First-principles data

[r²SCAN+rVV10 on rescaled r²SCAN geometries] Ta [Im-3m], interstitial Cl, most stable site, Cl next to 6 Ta, Cl taken from HCl with release of H2 (remark: not checked against measurements): solution energy (without zero-point energy) = 2.25 eV, solution energy (with zero-point energy from r2SCAN) = 2.27 eV
[B3LYP-D4/C-PCM] second intermediate in the aqueous cleavage of the Hf-O bond of Hf(OH)3-OZr(OH)3 (a cluster model of doped or mixed HfO2) by HF with H3O⁺, 3 further explicit waters, etchant at 1 mol/L, its parts already together, a path on which the metal first binds the new group; at this point: with the bond whole and a new group other than water on the metal: Hf-O distance (bond to the leaving group) = 2.168 Å, Hf-F distance (new bond) = 1.993 Å, angle between the new bond and the bond to the leaving group = 88 degrees
[ωB97M-V without VV10//ωB97X-D3(BJ)] gaseous BiBr, name: bismuth monobromide: dipole moment = 2.76 D
[LC-ωPBE-D3(BJ)/SMD//B3LYP-D4] the aqueous cleavage of the Ge-Ge bond of GeH(GeH3)F-GeH3 (a cluster model of germanium) by F⁻, 3 further explicit waters, etchant at 1 mol/L, associative path (remark: this method missed its lab check; a structure keeps a stray imaginary mode): Gibbs energy of the second intermediate relative to the separated reactants (with the bond broken and a new group on the center, 25 °C) = 144.9 kJ/mol
[B3LYP-D4/C-PCM] the aqueous cleavage of the Hf-N bond of Hf(OH)3-NHHf(OH)3 (a cluster model of the oxidised surface of a nitride of Hf) by H3PO4, 3 further explicit waters, etchant at 1 mol/L, a path on which the metal first binds the new group (remark: this method missed its lab check; rough, as its top isn't a saddle; the metal has fewer neighbors than in many solids, so may react far more easily than its film; the metal may hold too few waters; ωB97M-V's barriers on metals are below measured ones; forms with a further bridge, which can be much lower, were left out): Gibbs energy rise at 25 °C (between the two points that set ωB97M-V's barrier) = 53.0 kJ/mol
[r2SCAN meta-GGA] α-AlF3, Ru interstitial (Ru_i) (remark: the guest may have taken a host atom's site): distance from the Ru atom to its nearest neighbour, F (charge +4) = 1.88 Å, distance from the Ru atom to its nearest neighbour, F (charge +3) = 1.95 Å
[transition-state theory on rev-vdW-DF2//r²SCAN+rVV10] wz-CoO(0001) with 5.7 bridging OH nm⁻², as a model of the native oxide on cobalt, reaction OH* + Hacac → acac* + H2O (Hacac = acetylacetone (enol)), 1.40 nm² cell, gas at 10 Pa (remark: not checked against measurements; this method nearly closes the oxide's gap): Arrhenius activation energy of desorption of the gaseous product (250 °C) = 0.46 eV, log10 of the rate constant of desorption of the gaseous product in s⁻¹ (250 °C) = 11.6
[r2SCAN meta-GGA] AlTi [P4/mmm, #123], indices of the four-atom cell (remark: not checked against measurements): bulk ballistic conductance per area at 300 K (along [11-2]) = 0.796 ×10¹⁵ S/m²
[DFT (PBEsol)] GaN (wurtzite), In content 16.7% of cation sites, (0001) film at 0% biaxial strain, one quasi-random Ga40In8N48 cell (remark: not checked against measurements): electromechanical coupling kt² = 1.9 %
[r2SCAN meta-GGA] amorphous InGaZnO4 with one O atom replaced by F, at an O site originally bonded to Ga at 1.89 Å, Ga at 1.89 Å, In at 2.20 Å (remark: a learned potential made the glass; not checked against measurements; one site in one model): reaction energy of filling the O vacancy (negative if favourable) (from ½F2, charge 0 when empty and +1 when filled, Fermi level at the conduction band minimum) = -5.06 eV, reaction energy of filling the O vacancy (negative if favourable) (from ½F2, charge +2 when empty and +1 when filled, Fermi level at the conduction band minimum) = -3.81 eV
[harmonic transition-state theory on optB88-vdW//rev-vdW-DF2] reaction NbCp(CO)4* → Nb(CO)4* + (Cp)* on Si-terminated NbSi2(10-12) (remark: the same calculation in rev-vdW-DF2 missed its lab check on barriers; the barrier may be far too high, as the path may not begin at the reactant's lowest pose): log10 of the forward rate constant in s⁻¹ (200 °C) = 2.3, log10 of the forward rate constant in s⁻¹ (300 °C) = 4.2, log10 of the forward rate constant in s⁻¹ (400 °C) = 5.5, log10 of the reaction probability per collision from the gas (300 °C) = -2.5
[PBEsol ΔSCF on r²SCAN+rVV10 geometries] Mo(110) surface with a 1/2 ML (2×1) oxygen overlayer in threefold sites, C atom (in C9H17HfN2; bonded to H, 2 C and Hf; one of 5 alike) of reacted HfCp(NMe2)3 (split into C9H17HfN2 (on Mo and O) and C2H6N (on Mo)), coverage 0.89 per nm² (remark: not checked against measurements; other products may be lower): core-level C 1s binding-energy shift (relative to C bonded to H, 2 C and Hf in gaseous HfCp(NMe2)3, after adding the adsorbate-free surface's work function) = -0.02 eV
[TASK] aluminum substituting for indium together with added hydrogen near the amorphous Al2O3/amorphous In3GaZn2O8 interface, 2.3 Å into the amorphous In3GaZn2O8 from interface 1 (remark: one site in one model; shallow levels aren't counted): stable charge across the gap of amorphous In3GaZn2O8 = 1 e
[rev-vdW-DF2] CO adsorbed on Ir(211): zero-point energy change on adsorption = 0.08 eV, net Bader charge on the adsorbate = -0.16 e, work function change on adsorption (one adsorbate per 1.09 nm²) = 0.20 eV, highest harmonic wavenumber of the adsorbate = 1982 cm-1
[collision-limit rate theory on CCSD(T)//ωB97X-D3(BJ)] gas-phase formation of CuH and SiH3SiH2I from CuI and Si2H6 via ligand exchange (remark: not checked against measurements; no saddle was found, and the real rate may be far lower): log10 of an upper bound on the rate constant in cm³ molecule⁻¹ s⁻¹ (100 °C, high-pressure limit) = -20.8, log10 of an upper bound on the rate constant in cm³ molecule⁻¹ s⁻¹ (200 °C, high-pressure limit) = -18.3, log10 of an upper bound on the rate constant in cm³ molecule⁻¹ s⁻¹ (300 °C, high-pressure limit) = -16.7, log10 of an upper bound on the rate constant in cm³ molecule⁻¹ s⁻¹ (400 °C, high-pressure limit) = -15.5
[HSE06-D3(BJ)//r²SCAN+rVV10] 4H-SiC(0001), with one H on each top Si atom, reaction Si-H* + aniline → Si-NHPh* + H2, 0.98 nm² cell (remark: not checked against measurements; on the hexagonally stacked one of this polytype's two terraces): reaction energy (from the separated reactants to the adsorbed products) = -0.45 eV, reaction energy (from the separated reactants to the separated products) = -0.38 eV, desorption energy of the gaseous product = 0.07 eV
[ωB97M-V//r²SCAN+rVV10] MgCl2(10-14), ligand transfer Cl* + Hacac → acac* + HCl, which hands acac to a top Mg atom (originally bonded to 5 Cl), 1.56 nm² cell (remark: not checked against measurements): adsorption energy before reaction (negative if bound) = -1.37 eV, reaction energy (from the separated reactants to the separated products) = -0.23 eV, reaction energy (from the separated reactants to the adsorbed products, before desorption) = 0.17 eV
[transition-state theory on optB88-vdW//r²SCAN+rVV10] methylated amorphous SiO2 with 2.8 Si-CH3/nm² and 1.4 OH/nm² (model of SiOCH), bis(acetylacetonato)dicarbonylruthenium adsorbed, 1.45 nm² cell, gas at 10 Pa (remark: not checked against measurements; one patch of a glass that a learned potential made; the slab may have a lower form): log10 of the equilibrium fractional coverage by the intact molecule, ignoring reactions (250 °C) = -3.6
[CCSD(T)//ωB97X-D3(BJ)] gas-phase dissociative ionization e⁻ + PCl2(OiPr) → PCl2 + OiPr⁺ (rearranged) + 2 e⁻ (remark: not checked against measurements): thermochemical threshold energy at 0 K = 9.57 eV
[r²SCAN+rVV10//rev-vdW-DF2] reaction Mo(C6H6)* → Mo* + C6H6* on Mo/N-terminated β-Mo2N(001) (remark: the same calculation in rev-vdW-DF2 missed its lab check; DFT didn't follow the whole path): activation barrier from the adsorbed reactant = 0.67 eV
[HSE06 hybrid DFT] ordinary near-interfacial Si–Si bond in a SiO2-on-Si0.75Ge0.25(001) stack (Si0.75Ge0.25 strained to a∥ = a_Si), 1.6 Å into the Si0.75Ge0.25 from interface 1, total charge 0, reaction: Si-Si + HCl → Si-Cl + H-Si (remark: one path at one site in one model; more than one step, with one saddle converged; not checked against measurements): energy of the transition state relative to the neutral site alone and HCl in the gas = 2.26 eV
[r²SCAN + one-dimensional multiphonon theory with HSE06 coupling] monoclinic HfO2 [P21/c], As on Hf's site, net spin 1 μB at charge -4 and 0 μB at charge -5 (remark: it has rearranged away from the named sites; one charge is never the lowest (negative U); the repulsion is overstated; such values missed their lab check badly, and real capture can be far faster): direct multiphonon capture cross-section at 300 K (electron capture at charge -4) = 2.1e-22 cm²
[HSE06 hybrid DFT] Al7N8Sc [Cm, #8], Be-on-Sc substitution (Be_Sc), an ordered alloy (remark: not checked against measurements): zero phonon line (electron capture at charge 0) = 4.12 eV, relaxation energy (electron capture at charge 0) = 1.24 eV, mean phonon energy (electron capture at charge 0) = 65 meV, lower bound on the Huang Rhys factor (electron capture at charge 0) = 19.2, classical barrier to nonradiative capture (electron capture at charge 0) = 1.68 eV, emission peak if radiative (electron capture at charge 0) = 2.88 eV
[scalar-relativistic r²SCAN] an isolated pair of neutral Ni and Te atoms, lowest electronic state found: energy of the next electron configuration found above the lowest (0.3 Å apart) = 0.58 eV, energy of the next electron configuration found above the lowest (0.35 Å apart) = 0.91 eV, energy of the next electron configuration found above the lowest (0.4 Å apart) = 0.34 eV, energy of the next electron configuration found above the lowest (1.1 Å apart) = 0.74 eV, energy of the next electron configuration found above the lowest (1.2 Å apart) = 0.12 eV, energy of the next electron configuration found above the lowest (1.3 Å apart) = 0.25 eV
[r²SCAN+rVV10] shorted Hf0.5Zr0.5O2-based FeCAP (Pca21 phase, (001) orientation) with WSi2(001) electrodes terminated by silicon, 8 cation planes thick, ordered alloy, tetragonal WSi2 strained to fit the film, abrupt single-domain model, polarization counted from cubic fluorite, polarized from bottom to top, with one O moved from the film's outermost layer into the electrode at the top interface, one per 53 Å², neutral cell (remark: not checked against measurements; an unfinished lab check has two electrodes in the wrong order): energy to move that O into the electrode = 4.44 eV
[PBEsol on r²SCAN geometries] Mo-for-Pd substitution in amorphous Pd80Si20, mean over sites (remark: not checked against measurements; a learned potential made the glass; the electronic state varies in some hops; only 2 sites gave a value; sites were chosen for an easy hop of the host's atom): barrier to hop into a neighbouring Pd vacancy = 0.34 eV
[RPBE//rev-vdW-DF2] CH2NC(CH3)NC/Rh(111) adsorption system (remark: the same calculation in rev-vdW-DF2 missed its lab check): formation energy (against CH4(g), NH3(g) and H2(g)) = 6.18 eV
[r2SCAN meta-GGA] ZnTe [F-43m], 30° Shockley partial, Burgers vector 1/6⟨112⟩, line along ⟨110⟩, glide plane (111), core structure: glide set, unreconstructed, dipole array with cores 20 Å apart (remark: the same calculation in HSE06 missed its lab check): highest filled level above the bulk valence band (over both cores, with a bulk gap of 1.8 eV) = 0.58 eV, lowest empty level above the bulk valence band (over both cores, with a bulk gap of 1.8 eV) = 1.64 eV
[scalar-relativistic r²SCAN] isolated neutral Cu–Pb atom pair, lowest electronic state found, classical scattering by the repulsive part of the potential, by centre-of-mass energy (remark: not checked against measurements): momentum-transfer cross section (at 100 eV) = 4.71 Å², momentum-transfer cross section (at 300 eV) = 3.07 Å², momentum-transfer cross section (at 1000 eV) = 1.73 Å², momentum-transfer cross section (at 3000 eV) = 0.959 Å²
[PBEsol on rescaled r²SCAN geometries] NiSi [Pnma, #62], chlorine trapped by the silicon vacancy (remark: not checked against measurements; the small cell strains the interstitial, raising its energy): log10 of the vacancies per host atom needed to trap half of the Cl (100 °C) = -55.2, log10 of the vacancies per host atom needed to trap half of the Cl (400 °C) = -30.6, log10 of the vacancies per host atom needed to trap half of the Cl (800 °C) = -19.2
[r²SCAN+rVV10] amorphous hydrogenated silicon-rich nitride (SiN:H) with 13 atomic percent hydrogen (simulation cell Si52N56H16), reaction Si-Si + H2O → Si-OH + H-Si of one molecule with one Si-Si bond, at one 2.26 Å bond picked for a low transition state, with the attacked Si bonded to 3 N and 1 Si, and the leaving Si to 3 N and 1 Si at angles of 96°, 109° and 122° to the bond (remark: the glass is a bond-switching model; the highest of 2 saddles): zero-point correction to the transition-state energy (relative to the free gas and the empty glass) = -0.04 eV
[r²SCAN+SOC + Boltzmann transport with a constant mean free path] B20 GaPd, r2SCAN structure (remark: the same calculation in r2SCAN missed its lab check): ordinary weak-field Hall coefficient at 295 K (negative if electron-like) = 6.14 ×10⁻¹⁰ m³/C